At the r2SCAN level, WNi2Si [P3m1] shows a volume of 11.8 Å³ per atom.

According to r2SCAN, LaTaN3 [Pmmm] has a density of 8.85 g/cm³, an energy above competing phases of 223 meV/atom, a cohesive energy of 6.46 eV/atom and a states at Fermi level of 0.11 per eV per atom.

According to r2SCAN, Sn2Co3Ti2 [R-3m] has a density of 8.01 g/cm³, an energy above competing phases of 18 meV/atom, a cohesive energy of 4.65 eV/atom and a states at Fermi level of 0.24 per eV per atom.

At the r2SCAN+rVV10 level, AsTeO4F [P4/n] shows a net moment of 0.00 μB per atom.

According to r2SCAN, Ba2LiNCl2 [R3m] has a calculated least direct gap of 1.56 eV.

According to PBE, OsRuTa [Pnma] has a density of 16.93 g/cm³, a cohesive energy of 7.97 eV/atom and a states at Fermi level of 0.70 per eV per atom.

At the r2SCAN level, V5GaB2 [I4/mcm] shows an energy of formation of -0.56 eV per atom.

According to HSE06, rubidium iodide (RbI) [I4/m] has a calculated least direct gap of 4.67 eV. Experimentally, RbI (rocksalt, Fm-3m) has a band gap of 6.1 eV.

At the r2SCAN+rVV10 level, CdI2-type rhodium ditelluride shows a density of 8.26 g/cm³, an energy above competing phases of 37 meV/atom, a cohesive energy of 4.05 eV/atom and a states at Fermi level of 0.53 per eV per atom. In the lab, it shows a density of 8.26 g/cm³ (X-ray density).

At the r2SCAN level, SnRhNaO4 [Imma] shows an energy of formation of -1.55 eV per atom.

According to HSE06, MgTl6I10 [P-31c] has a calculated least direct gap of 1.74 eV.

At the r2SCAN level, SnBiNaS4 [P2/c] shows a volume of 25.4 Å³ per atom.

According to r2SCAN+U, Sr3MgCoO6 [R-3c] has a volume of 13.1 Å³ per atom.

According to r2SCAN, Tl2Rh3Lu [P-3m1] has an energy of formation of -0.40 eV per atom.

At the rev-vdW-DF2 level, Hg5Te2I2 [C2/m] shows a volume of 38.0 Å³ per atom.

According to HSE06, VScBa2O6 [R-3m] has a calculated least direct gap of 2.76 eV.

At the r2SCAN level, Hg4Ti2O [P-3m1] shows a volume of 18.1 Å³ per atom.

At the r2SCAN+U+rVV10 level, FeAu3Cl6 [P-31m] shows an energy of formation of -0.44 eV per atom.

At the r2SCAN level, IrLi6RbO6 [R-3m] shows a calculated least direct gap of 0.23 eV.

According to r2SCAN+U+rVV10, MoCrTl4Cl8 [P4mm] has a volume of 28.5 Å³ per atom.

At the r2SCAN level, Cr3Ta2Si [P6_3/mmc] shows a net moment of 0.00 μB per atom.

At the r2SCAN+rVV10 level, AgTe2Br [P21/c] shows an energy of formation of -0.23 eV per atom.

At the HSE06 level, Cs4GeSi3 [Cc] shows a calculated band gap of 2.03 eV.

According to r2SCAN, ThGdSi4 [P6/mmm] has a largest atomic moment of 7.05 μB, a magnetisation of 0.00 T, a size of the spin polarisation at Fermi level of 0.0 % and a lead of parallel spins over the best other order of -5 meV per magnetic atom.

According to PBE, Au4SrCs2 [Pbam] has a density of 6.63 g/cm³, an energy above competing phases of 151 meV/atom, a cohesive energy of 2.53 eV/atom and a states at Fermi level of 0.05 per eV per atom.

At the r2SCAN+U fit to orders level, CoLiF4 [P2_1/c] shows a magnon bandwidth by the fit to orders of 29 meV, a Curie-Weiss temperature by the fit to orders of -222 K, a magnon speed by the fit to orders of 12.0 km/s and a mean-field Néel temperature by the fit to orders of 220 K.

At the r2SCAN level, Al6GaNb [P4/mmm] shows a density of 4.21 g/cm³, an energy above competing phases of 134 meV/atom, a cohesive energy of 3.96 eV/atom and a states at Fermi level of 0.45 per eV per atom.

According to r2SCAN, Ca2MgP2 [Pmmn] has a net moment of 0.00 μB per atom.

At the r2SCAN+U level, MnRu2O6 [P63/mcm] shows a net moment of 0.11 μB per atom.

At the r2SCAN level, Nb2NiOs5 [Cmcm] shows an energy of formation of -0.12 eV per atom.

According to r2SCAN+rVV10, Ga5As3Te3 [Pmm2] has a mass that the first step gives off as Te of 7.3 %.

According to r2SCAN+U, TiCr2O8 [C2/m] (element: Li) has a mean binding energy of Li in the voids of 3.60 eV per atom, a mean voltage on filling with Li of 3.60 V, a swelling on filling with Li of -5.9 %, a Li atoms taken up per formula unit of 1 and an energy above rivals once filled with Li of 66 meV per atom.